Calculated properties

orthorhombic KPO2F2 (space group Pnma) by r2SCAN → electronic permittivity 2.02, ionic permittivity 3.03, refractive index 1.42, birefringence 0.035, reflectance below the gap 0.030, electronic polarisability 5.59 Å³ per formula unit
YAG (Y3Al5O12) (space group Ia-3d) by r2SCAN → electronic permittivity 3.40, ionic permittivity 7.71, refractive index 1.84, birefringence 0.000, reflectance below the gap 0.088, electronic polarisability 23.0 Å³ per formula unit; vs measured: electronic permittivity 3.5 (garnet), refractive index 1.823 (single crystal, at 589 nm, 293 K)
Sr2NiMoO6 (space group Fm-3m) by r²SCAN+U and HSE06 (remark: has imaginary modes) → electronic permittivity 4.73, refractive index 2.17, birefringence 0.000, reflectance below the gap 0.137, electronic polarisability 16.2 Å³ per formula unit, highest polar longitudinal frequency 789 cm-1
rhombohedral WTe2 (space group R3m) by r²SCAN and r²SCAN+rVV10 → electronic permittivity 14.3, ionic permittivity 0.66, refractive index 3.78, birefringence 1.380, reflectance below the gap 0.338, electronic polarisability 15.1 Å³ per formula unit
rhodonite (CaMn4Si5O15) by HSE06 → electronic permittivity 2.95, refractive index 1.72, birefringence 0.012, reflectance below the gap 0.070, electronic polarisability 27.7 Å³ per formula unit; vs measured: refractive index 1.731 (rhodonite, at 589 nm, middle principal value), size of the birefringence 0.013 (rhodonite, single crystal)
monoclinic CaFe3O(PO4)3 (space group P21/m) by r²SCAN+U and HSE06 → electronic permittivity 3.38, ionic permittivity 6.85, refractive index 1.84, birefringence 0.050, reflectance below the gap 0.087, electronic polarisability 25.3 Å³ per formula unit
monoclinic Sr2Cu(SeO3)2Cl2 (space group P21/c) by r²SCAN and HSE06 → electronic permittivity 3.34, ionic permittivity 8.15, refractive index 1.83, birefringence 0.115, reflectance below the gap 0.086, electronic polarisability 22.2 Å³ per formula unit
tetragonal BiFeO4 (space group I41md) by HSE06 → electronic permittivity 5.91, refractive index 2.43, birefringence 0.147, reflectance below the gap 0.174, electronic polarisability 10.8 Å³ per formula unit
triclinic Mg2MnSbO6 (space group P1) by r²SCAN+U and HSE06 → electronic permittivity 3.98, ionic permittivity 7.51, refractive index 1.99, birefringence 0.135, reflectance below the gap 0.110, electronic polarisability 12.6 Å³ per formula unit
triclinic RuGe4P4 (space group P1) by r2SCAN → electronic permittivity 15.2, ionic permittivity 3.28, refractive index 3.89, birefringence 0.147, reflectance below the gap 0.350, electronic polarisability 32.2 Å³ per formula unit
Bi12FeO20 (space group I222) by HSE06 → electronic permittivity 5.64, refractive index 2.37, birefringence 0.045, reflectance below the gap 0.166, electronic polarisability 77.0 Å³ per formula unit
LiEu(SO4)2 (space group P-4n2) by HSE06 → electronic permittivity 2.45, refractive index 1.57, birefringence 0.036, reflectance below the gap 0.049, electronic polarisability 13.8 Å³ per formula unit
Na4CoO4 (space group P-1) by r²SCAN+U and HSE06 → electronic permittivity 3.04, ionic permittivity 3.80, refractive index 1.74, birefringence 0.033, reflectance below the gap 0.073, electronic polarisability 11.7 Å³ per formula unit
tetragonal Zn3Mn9O16 (space group P-4m2) by r²SCAN+U and HSE06 → electronic permittivity 4.58, ionic permittivity 6.20, refractive index 2.14, birefringence 0.261, reflectance below the gap 0.132, electronic polarisability 39.9 Å³ per formula unit
La3MoO6 (space group R-3) by HSE06 → electronic permittivity 4.16, refractive index 2.04, birefringence 0.040, reflectance below the gap 0.117, electronic polarisability 20.2 Å³ per formula unit
Sr2La2Cr3MoO12 (space group C2/m) by r²SCAN+U and HSE06 → electronic permittivity 5.06, ionic permittivity 17.9, refractive index 2.25, birefringence 0.057, reflectance below the gap 0.148, electronic polarisability 32.7 Å³ per formula unit
cubic BaZr3O4F6 (space group Fm-3m) by HSE06 → electronic permittivity 3.37, refractive index 1.84, birefringence 0.000, reflectance below the gap 0.087, electronic polarisability 17.7 Å³ per formula unit
Cu2CdGeSe2S2 (space group Fmm2) by r2SCAN → electronic permittivity 9.60, ionic permittivity 2.82, refractive index 3.10, birefringence 0.177, reflectance below the gap 0.262, electronic polarisability 30.3 Å³ per formula unit
monoclinic Na3AlF6 (space group P21/c) by r2SCAN → electronic permittivity 1.84, ionic permittivity 4.23, refractive index 1.36, birefringence 0.002, reflectance below the gap 0.023, electronic polarisability 6.01 Å³ per formula unit; vs measured: refractive index 1.34 (cryolite, at 589 nm, 293 K), size of the birefringence 0.001 (cryolite, single crystal, at 589 nm)
rhombohedral CaGa2As2O7 (space group R32) by HSE06 → electronic permittivity 3.05, refractive index 1.75, birefringence 0.114, reflectance below the gap 0.074, electronic polarisability 17.7 Å³ per formula unit
double perovskite Ba2ScSbO6 by HSE06 → electronic permittivity 3.99, refractive index 2.00, birefringence 0.000, reflectance below the gap 0.111, electronic polarisability 16.6 Å³ per formula unit
hexagonal Y2AgAuSe4 (space group P-6m2) by HSE06 → electronic permittivity 5.49, refractive index 2.34, birefringence 0.289, reflectance below the gap 0.161, electronic polarisability 34.2 Å³ per formula unit
monoclinic Sr2CoF6 (space group P21/c) by HSE06 → electronic permittivity 2.18, refractive index 1.48, birefringence 0.027, reflectance below the gap 0.037, electronic polarisability 8.92 Å³ per formula unit
monoclinic GeNb2O6 (space group C2/c) by r2SCAN (remark: has imaginary modes) → electronic permittivity 5.99, refractive index 2.45, birefringence 0.271, reflectance below the gap 0.176, electronic polarisability 17.0 Å³ per formula unit, highest polar longitudinal frequency 928 cm-1